When HfTiMo2W2O18 [I4mm, tetragonal] is calculated with DFT (PBEsol) (remark: doubtful: the cell and its end members may not have kept one structure), the ΔH_mix relative to TiMoWO9 (P4mm) and HfMoWO9 (P4mm) is -3.994 meV per atom.